First-principles data

[transition-state theory on ωB97M-V//r2SCAN+rVV10] hydroxylated monoclinic ZrO2(-111) facet bearing 4.5 bridging OH groups per square nanometer, tetrakis(dimethylamido)zirconium adsorbed on a full inhibitor layer of bis(dimethylamino)dimethylsilane (bound by SiMe2(NMe2)2 + H* → SiC4H12N* + C2H7N; 2.3 per nm²), 1.33 nm² surface unit cell, gas-phase pressure of 10 Pa (remark: not checked against measurements; the reference layer relaxed to a lower form; with estimated vibrations): base-10 logarithm of the equilibrium fractional coverage of the intact adsorbate at 250 °C, without reactions = -9.2
[r2SCAN] InGaZnO4 (amorphous, low density, 5.53 g/cm³), O atom (bonded to 1 In and 2 Ga at 1.89 to 2.07 Å), defect-free quenched configuration #6 (remark: such values missed their lab check; a learned potential made the glass): nuclear quadrupole coupling constant C_Q of ¹⁷O = 6.13 MHz, electric-field-gradient (EFG) asymmetry η = 0.60
[r2SCAN] wurtzite-structure AlN with 8.33% of its cation sites occupied by B, (0001) film, -2% biaxial strain, one Al44B4N48 SQS (remark: not checked against measurements): a = 3.003 angstrom, lattice constant c = 4.966 angstrom
[r2SCAN ΔSCF on r2SCAN+rVV10 geometries] a-SiO2 with OH coverage of 4.1 nm⁻², Al atom (in CH3Al; bonded to C, and to 2 O of the surface) of the adsorbed product of the step O-H* + O-AlMe2* → (O)2AlMe* + CH4 (earlier: AlMe3 monomer binds at O-H and loses Me as CH4), coverage = 0.69/nm2 (remark: its lab check passed, but had no case like this; one small patch, and a learned potential made the glass; the surface is metastable, as it has a lower form; its calibration, in a metal, may not carry over; the product may have lower forms): Al 2p3/2 XPS peak position on a binding-energy scale zeroed at the adsorbate-free surface's vacuum level and calibrated with one measured line = 80.76 eV
[PBE0-D3(BJ)/SMD//B3LYP-D4 with no outer waters and a literature proton hydration energy] the aqueous equilibrium [CoF(H2O)5]²⁺ ⇌ [CoF(OH)(H2O)4]⁺ + H⁺ (remark: the same calculation in ωB97M-V/SMD missed its lab check; the method's mean absolute error on like measurements is 4.1 log units): ionisation constant pKa at 25 °C = -2.0
[HSE06 on r2SCAN+rVV10 geometries] wurtzite GaN with Ca on 4.17% of the cation sites and Hf on 4.17% of the cation sites, stress-free, one quasi-random Ga44Ca2Hf2N48 cell, uniform polarization reversal through the layered hexagonal structure: calculated Eg (at the transition state) = 2.61 eV
[RPBE//r2SCAN+rVV10] gaseous GaF2Cl (remark: only r2SCAN+rVV10 has a lab check's verdict): association energy of two monomers per dimer, negative if bound = -1.11 eV
[a collision-limit estimate on r2SCAN-D4//PBE0-D3(BJ)] gas-phase reaction LaCl3(PMe3) → LaCl3 + PMe3 (remark: not checked against measurements): log10 of the upper-bound first-order rate constant (s⁻¹) in the high-pressure limit at 200 °C = 5.8, log10 of the upper-bound first-order rate constant (s⁻¹) in the high-pressure limit at 300 °C = 8.0, log10 of the upper-bound first-order rate constant (s⁻¹) in the high-pressure limit at 400 °C = 9.6
[optB88-vdW//rev-vdW-DF2] Br-precovered Mo(110) (6.2 Br per nm²) with adsorbed H2O, supercell area of 1.12 nm² (remark: the same calculation in rev-vdW-DF2 missed its lab check on clean surfaces): surface binding energy of the adsorbate, Eb (negative if bound) = -0.71 eV, E_ads − E_ads(clean surface), positive if weaker = -0.02 eV
[r2SCAN] Al3Zr (zirconium trialuminide) (#139), vacancy-mediated Al self-diffusion jump, Al(4c) → Al(4c) jump between equivalent sites, d = 2.83 Å, fractional displacement (-0.5, -0.5, 0), D0_23 structure (remark: not checked against measurements): energy barrier Eb = 0.86 eV
[r2SCAN+rVV10 on rescaled PBEsol geometries] Cu (copper) (#225), Mo impurity on the (100) surface, stepped (9 -1 1) surface without reconstruction, 11.4 Å terraces, steps parallel to [011], one first-layer Cu at the bottom of the step replaced by Mo every 7.6 Å along the step (remark: relaxed with another moment than this method's): Mo site moment, m(Mo) = 1.7 μB
[HSE06 on r2SCAN geometries] AlN (aluminum nitride) (#186), ordered alloy formed by replacing 1 out of every 8 Al atoms with Ca, wurtzite structure, neutral Al7CaN8 cell of symmetry Cm, in shear on (10-10) along [-12-10], other stresses relaxed (remark: not checked against measurements; the cell distorts with no load, and only one orientation of that was followed; earlier instabilities weren't tested): estimated ideal shear strength (ISS) at the peak strain from r2SCAN = 11.5 GPa
[transition-state theory on ωB97M-V//PBE0-D3(BJ)] the gas-phase reaction Ni(dmamp)2 + HF → NiF(dmamp) + Hdmamp, dmamp: 1-dimethylamino-2-methyl-2-propoxo (remark: not checked against measurements; the saddle lies below the separated products; a ground state's spin is unsure; spin-contaminated; the reactants first form a complex; the products need a change of spin; the barrier from the reactants' complex may be much higher): log10 of the rate per molecule in s⁻¹ at a co-reactant partial pressure of 100 Pa and 200 °C = 6.1, log10 of the rate per molecule in s⁻¹ at a co-reactant partial pressure of 100 Pa and 300 °C = 5.6, log10 of the rate per molecule in s⁻¹ at a co-reactant partial pressure of 100 Pa and 400 °C = 5.1
[r2SCAN+rVV10] amorphous Al2O3 with 7.2 OH per nm², bis(tert-butylimido)bis(dimethylamido)molybdenum adsorbed on a full inhibitor layer of bis(dimethylamino)dimethylsilane (bound by SiMe2(NMe2)2 + H* → SiC4H12N* + C2H7N; 1.8 per nm²), 1.11 nm² cell (remark: crowded by its periodic images; one patch of a glass that a learned potential made; the slab has a lower form): shortest H···H distance between the molecule and an inhibitor = 2.00 angstrom, z-position of the precursor Mo relative to the top heavy atom of the undisturbed layer = 2.6 angstrom, net charge of the adsorbed molecule by Bader charge analysis = 0.01 e
[r2SCAN + a Boltzmann size-effect model] MoIr3 (#194), J ⟂ [0001] within the (10-10) surface plane, single crystal, Fuchs-Sondheimer-type diffuse surfaces with p = 0 (remark: not checked against measurements; its bulk resistivity comes from a calculation that missed its lab check): resistivity at 295 K for a film thickness of 5 nm = 24.7 μΩ cm, resistivity at 295 K for a film thickness of 10 nm = 19.9 μΩ cm, resistivity at 295 K for a film thickness of 20 nm = 17.3 μΩ cm
[HSE06] substitutional Al on the Hf site in freestanding 1T-HfS2 monolayer (remark: such values missed their lab check): (1-/1+) defect level above the top of the valence band = 0.44 eV, (1-/1+) defect level below the bottom of the conduction band = 1.74 eV, (+1/-1) charge transition level relative to the vacuum level = -6.61 eV
[harmonic transition-state theory on rev-vdW-DF2] the reaction HF* + O* → OH* + F* on Si-terminated tetragonal WSi2(112) (remark: this method missed its lab check on barriers; the surface itself rearranges; a lower minimum lies just before the saddle; the saddle is mainly another motion than the bond's breaking): log10 k_fwd (s⁻¹ per site, unit coverages) at 200 °C = 13.0, log10 k_fwd (s⁻¹ per site, unit coverages) at 300 °C = 13.1, log10 k_fwd (s⁻¹ per site, unit coverages) at 400 °C = 12.8
[PBEsol] wurtzite AlN co-doped with Mg (8.33% of cation sites) and Ti (8.33% of cation sites), (0001) film, 0% biaxial strain, one Al40Mg4Ti4N48 SQS (remark: not checked against measurements): static dielectric tensor component ε11 = ε22 at constant strain (3 ∥ c) = 9.13, static dielectric constant parallel to c at constant strain, ε∥^S = 11.77
[LAK on r2SCAN geometries] amorphous indium gallium oxide with an atomic In:Ga ratio of 1:1, In atom (bonded to 5 O; to 4 O without the defect; 3.31 Å from the defect) at an O vacancy (charge +2; the missing O was bonded to 3 In and 1 Ga; nearest metals Ga at 2.0 Å, In at 2.3 Å, In at 2.5 Å, In at 2.7 Å and In at 3.3 Å) (remark: such values missed their lab check, which had only other elements; a learned potential made the glass): C_Q (e²qQ/h) of ¹¹⁵In = 258 MHz
[r2SCAN] a-InGaZnO (In:Ga:Zn = 10:1:1), Zn atom (bonded to 4 O; 3.91 Å from the defect) at an O vacancy holding one H (charge -1; as H on metal; the missing O was bonded to 2 In and 1 Ga; nearest metals Ga at 2.0 Å, In at 2.7 Å, In at 3.0 Å, In at 3.1 Å and In at 3.4 Å) (remark: not checked against measurements; a learned potential made the glass; it may ionize in a larger cell; metals trap two of the electrons, and in HSE06 such forms are almost never as stable as charge +1; includes a lasting rearrangement of the glass; without the cell's charged background, about 0.2 eV higher per unit of positive charge; with the core hole its sign may differ): ΔEB(Zn 1s, initial state) with respect to the pristine-film Zn average = -0.30 eV, Zn 1s binding energy shift in the initial-state approximation, relative to the same atom without the defect = -0.30 eV
[transition-state theory on ωB97M-V//PBE0-D3(BJ)] gas-phase reaction GaMe2(NEtMe) → GaMe2(NHMe) + C2H4 (remark: not checked against measurements): log10(k∞/s⁻¹) at 200 °C = -18.2, log10(k∞/s⁻¹) at 300 °C = -12.6, log10(k∞/s⁻¹) at 400 °C = -8.7
[optB88-vdW//r2SCAN+rVV10] bare Ru(0001), reaction Ru(chd)(CO)3 → Ru(chd)(CO)2* + CO* (Ru(chd)(CO)3 = tricarbonyl(1,3-cyclohexadiene)ruthenium) at a full inhibitor layer of pyridine (bound by pyridine → pyridine*; 2.5 per nm²), 1.57 nm² cell (remark: not checked against measurements; the inhibitors move aside, over an unknown barrier; the top may be a constrained point on the way into the layer): ΔETS (vs. separated reactants) = 0.70 eV, increase in TS energy caused by the inhibitor, relative to the uninhibited surface, each at its best site = 3.92 eV
[PBE0-D3(BJ)//ωB97X-D3(BJ)] the gas-phase dissociation InH2(OiPr) → InH2 + OiPr (remark: not checked against measurements): bond dissociation energy at 0 K = 3.21 eV
[r2SCAN] additional N atom in a-TaN, one simulation box, energy maximum along the lowest-barrier percolating route, surrounded by Ta at 1.95, 2.06 and 2.09 Å (remark: a learned potential made the glass; no mode is imaginary here, as the unstable one also moves the host): N vibrational frequency (frozen host, lowest of three modes) = 227 cm⁻¹, N local vibrational mode (LVM) frequency (middle of three, fixed host) = 557 cm⁻¹, highest of the three normal-mode frequencies of nitrogen in a rigid host = 661 cm⁻¹
[r2SCAN] GaAs (gallium(III) arsenide), defect pair of O replacing As and antisite As on the Ga sublattice, charge -1, Cs symmetry, local vibrational mode: the highest of 2, an asymmetric Ga-O-Ga stretch (remark: may depend on the cell's size and k-points): ν_harm(¹⁸O) − ν_harm(¹⁶O) for isotopic substitution of the defect O = -32.1 cm⁻¹
[RPA+rSE@PBEsol//r2SCAN+rVV10] pyridine adsorbed on bare Ge(100), with buckled dimers (p(2×2)), molecular adsorption, coverage 0.78 nm⁻² (remark: this method missed its lab check): adsorption energy, negative when adsorption is favourable = -1.47 eV
[optB88-vdW//r2SCAN+rVV10] amorphous Si3N4 with 4.3 NH2 and 4.3 NH per nm², reaction [C11H19O2]* + Ru(EtCp)2 → EtCp* + [C11H19O2]Ru(EtCp) (Ru(EtCp)2 = bis(ethylcyclopentadienyl)ruthenium) at a full inhibitor layer of 2,2,6,6-tetramethyl-3,5-heptanedione (enol) (bound by Hthd + NH2* → C11H19O2* + NH3; 1.7 per nm²), less one molecule per cell,, 1.16 nm² cell (remark: not checked against measurements; crowded by its periodic images; from a constrained structure, not a true saddle; its edge-sharing tetrahedra may be unusually reactive; one patch of a glass that a learned potential made; the reference layer relaxed to a lower form; the slab has a lower form): activation energy Ea referenced to the adsorbed state = 7.28 eV
[HSE06 + transition-state theory with a kT/h prefactor] regular In-O bond near the a-HfO2/a-In2O3 interface, 1.1 Å into the amorphous In2O3 from interface 2, total charge 0, reaction: In-O + H2 → In-H + H-O (remark: one path at one site in one model; an end point may not be fully relaxed; not checked against measurements): log10(kf/s⁻¹) with zero-point energy correction at 125 °C = 10.8, log10(kf/s⁻¹) with zero-point energy correction at 400 °C = 11.9, log10 kr (s⁻¹, ZPE-corrected, T = 125 °C) = 5.5, log10 kr (s⁻¹, ZPE-corrected, T = 400 °C) = 8.8
[harmonic transition-state theory on RPBE//rev-vdW-DF2] COH* dissociation into CO* and H* on the Si-terminated C49-TiSi2(021) surface (a < c < b): log10 of the forward rate constant in s⁻¹ at 200 °C = 5.3, log10 of the forward rate constant in s⁻¹ at 300 °C = 6.6, log10 of the forward rate constant in s⁻¹ at 400 °C = 7.4, log10 kb (s⁻¹ per site, unit coverages) at 300 °C = -0.8
[r2SCAN] wurtzite GaN co-doped with Ca (25% of cation sites) and Ta (12.5% of cation sites), zero external stress, random alloy modelled by one Ga30Ca12Ta6N48 SQS, no domain walls (remark: the same calculation in r2SCAN+rVV10 missed its lab check; functionals disagree widely): piezoelectric tensor component d33 = 4.1 pm/V, effective piezoelectric coefficient d33,f of a clamped film along c = 0.41 pm/V
[r2SCAN ΔSCF on r2SCAN+rVV10 geometries] clean NiAl(110) slab, Si atom (in C2H6ClSi; bonded to 2 C and Cl, and to Ni of the surface) of reacted SiMe2Cl2 (split into C2H6ClSi (on Al and Ni) and Cl (on Al and Ni)), coverage = 1.08/nm2 (remark: not checked against measurements; other products may be lower): core-level Si 2p3/2 binding-energy shift (relative to Si bonded to 2 C and 2 Cl in gaseous SiMe2Cl2, after adding the adsorbate-free surface's work function) = -2.94 eV, initial-state part of the Si 2p3/2 shift (relative to Si bonded to 2 C and 2 Cl in gaseous SiMe2Cl2, after adding the adsorbate-free surface's work function) = -0.22 eV, final-state (screening) part of the Si 2p3/2 shift (relative to Si bonded to 2 C and 2 Cl in gaseous SiMe2Cl2, after adding the adsorbate-free surface's work function) = -2.72 eV
[r2SCAN+rVV10] substrate-free ultrathin film of anatase-type TiO2 (parent space group I41/amd, (101) orientation, 4 cation layers), 2×1 slab, coverage of 5 H2O per 39 Å² on each face (remark: not checked against measurements; some molecules are loosely bound and turn easily; sensitive to the arrangement of H; the k-mesh can miss a band edge): ionisation energy I (mean of top and bottom faces) = 6.95 eV, electron affinity χ (two-surface average) = 4.26 eV, calculated Eg (counting any surface states) = 2.69 eV